YRuGa3 (space group Pm-3m), r2SCAN structure by HSE06 + Boltzmann transport with a constant relaxation time (remark: the same calculation in r2SCAN missed its lab check on Hall coefficients for a constant mean free path; the mean Hall coefficient's sign depends on the scattering that is assumed) -> ordinary weak-field Hall coefficient at 295 K (negative if electron-like) -0.902 ×10⁻¹⁰ m³/C
pair of neutral Kr and Ta atoms in vacuum, b = 0 trajectory on the lowest electronic state found, as a function of relative translational energy by scalar-relativistic Hartree-Fock (remark: not checked against measurements; lacks spin-orbit coupling, which matters here) -> distance of closest approach (at 1 eV) 2.537 Å, distance of closest approach (at 3 eV) 2.175 Å, distance of closest approach (at 10 eV) 1.833 Å, distance of closest approach (at 30 eV) 1.525 Å, distance of closest approach (at 100 eV) 1.202 Å
SiCl3CH3* → CH3* + SiCl3* on the Si-terminated ZrSi2(021) surface (c < a < b) by RPBE//rev-vdW-DF2 (remark: not checked against measurements) -> reaction energy (each species adsorbed separately) -0.53 eV
Al (space group Fm-3m, no. 225), (3 -1 1) facet, miscut from (100), without reconstruction by LDA on rescaled PBEsol geometries (remark: not checked against measurements) -> surface energy 1.2 J/m²
monoclinic P21/c ZrO2 doped with 18.8% Si on the cation sites, cell and ions relaxed to zero stress, single Zr26Si6O64 SQS cell by r²SCAN+rVV10 (remark: not checked against measurements; the monoclinic phase is strongly distorted; a more distorted form of the stress-free monoclinic phase is lower) -> shortest edge of the pseudocubic cell 5.036 Å, middle edge of the pseudocubic cell 5.074 Å, longest edge of the pseudocubic cell 5.326 Å
amorphous SiO2 slab carrying 4.1 F atoms per nm² of surface, etch step (*O)SiF3 + ClF3(g) → *OClF2 + SiF4(g) (ClF3 breaking the last Si-O back bond; once the site has reacted with 1 HF), initial d(Si-F) = 1.56, 1.57, 1.57 Å and d(Si-O) = 1.61 Å at the reacting Si, 1.61 Å bond broken, cell area 1.45 nm² by r²SCAN+rVV10 (remark: not checked against measurements; one patch of a glass that a learned potential made; one site of one small amorphous model; the surface is metastable, as it has a lower form) -> adsorption energy before reaction (negative if bound) -0.29 eV, reaction energy (from the separated reactants to the separated products, at the best site found) -0.69 eV
Sc9Ni5Ge8 (scandium nickel germanide) (space group Immm, no. 71), relaxed using the r2SCAN functional, a the shortest axis and c the longest by LAK -> mean Fermi velocity 3.08 ×10⁵ m/s
non-crystalline In–Ga–Zn oxide with [In]:[Ga]:[Zn] = 5:1:3, O atom (bonded to 2 In and 1 Ga; 1.88 Å from the defect) at interstitial H (charge +1; as a hydroxyl; nearest metals In at 2.5 Å, In at 2.7 Å, Zn at 2.8 Å, In at 2.9 Å and In at 3.0 Å) by LAK on r²SCAN geometries (remark: such values missed their lab check; a learned potential made the glass) -> quadrupole coupling C_Q of ¹⁷O 3.74 MHz
otherwise clean Ge(001)-2×1 under +1.5% in-plane strain, reaction Cl* + H* → HCl(g) (recombinative desorption) at neighbouring atoms of two dimers in one row (Ge-Cl and Ge-H), surface cell area 2.64 nm² by transition-state theory on r²SCAN+rVV10 (remark: this method missed its lab check on barriers; the products lie above the transition state) -> log10 of the rate constant of crossing the barrier in s⁻¹ (300 °C) 0.7, log10 of the rate constant of crossing the barrier in s⁻¹ (400 °C) 2.5, log10 of the rate constant of crossing the barrier in s⁻¹ (500 °C) 3.9
O2* dissociation into 2 O* on the Si-terminated PtSi(011) surface (lattice parameters b < a < c) by harmonic transition-state theory on optB88-vdW//rev-vdW-DF2 (remark: the same calculation in rev-vdW-DF2 missed its lab check on barriers; the surface itself rearranges; it probably has a faster way to split; no saddle, as the path falls straight to the products; a reactant or product has no intact minimum) -> log10 of the backward rate constant in s⁻¹ (300 °C, per site at unit coverages) -12.5
aqueous-phase scission of the aluminum–oxygen bond in Al(OH)F(H2O)-OAl(OH)2(H2O) (a molecular model for Al2O3) by H3PO4, 3 additional explicit waters, etchant concentration 1 mol/L, via initial coordination of the entering group to the metal by r²SCAN-D4/SMD//B3LYP-D4 (remark: this method missed its lab check; the change with temperature is unreliable; the metal has fewer neighbors than in many solids, so may react far more easily than its film; the metal may hold too few waters; ωB97M-V's barriers on metals are below measured ones; forms with a further bridge, which can be much lower, were left out) -> log10 of the Eyring rate per bond in s⁻¹ (80 °C, 1 mol/L of etchant) 6.2, log10 of the Eyring rate per bond in s⁻¹ (160 °C, 1 mol/L of etchant) 7.6
H-covered (000-1) surface of GaN, reaction H(g) + H* → H2(g) (abstraction by a radical) at a surface N atom, three out of four top-layer atoms carry H, 1.05 nm² simulation cell by r²SCAN+rVV10 -> zero-point correction to the activation barrier (from the adsorbed state) -0.07 eV, zero-point correction to the transition-state energy (relative to the separated reactants) -0.05 eV, zero-point correction to the adsorption energy before reaction 0.02 eV, zero-point correction to the reaction energy (from the separated reactants to the separated products) -0.05 eV
the reaction Ir(CH2CHCH2)3(g) + AlH(CH3)2(g) → IrAl(s) + 11/2 C2H4(g) by rev-vdW-DF2 (remark: this method missed its lab check, putting depositions too far uphill) -> electronic reaction energy -1.45 eV, reaction free energy with each gas at 1 bar (200 °C) -3.94 eV, reaction free energy with each gas at 1 bar (300 °C) -4.45 eV, reaction free energy with each gas at 1 bar (400 °C) -4.93 eV
AlF3 adsorbed on Mo(110) by detailed balance with unit sticking on optB88-vdW//rev-vdW-DF2 (remark: the same calculation in rev-vdW-DF2 missed its lab check on binding energies) -> log10 of the desorption rate constant in s⁻¹ (200 °C) -4.1, log10 of the desorption rate constant in s⁻¹ (300 °C) -0.6, log10 of the desorption rate constant in s⁻¹ (400 °C) 1.9
reaction [Cu(NH3)(H2O)4]²⁺ + NH3 ⇌ [Cu(NH3)2(H2O)4]²⁺ in aqueous solution by ωB97M-V/C-PCM//B3LYP-D4 with no outer waters (remark: the same calculation in ωB97M-V/SMD missed its lab check) -> log10 of the binding constant at 25 °C 9.7
second transition state in the aqueous cleavage of the Zn-O bond of Zn(OH)(H2O)2-OGa(OH)2(H2O) (a cluster model of an oxide of In, Ga, Zn or Sn, such as IGZO or ITO) by H3PO4, 3 further explicit waters, etchant at 1 mol/L, a path on which the metal first binds the new group; at this point: Zn-O breaks by ωB97M-V/SMD//B3LYP-D4 -> intrinsic atomic orbital charge on the central Zn 1.57 e, intrinsic atomic orbital charge on the leaving O -0.88 e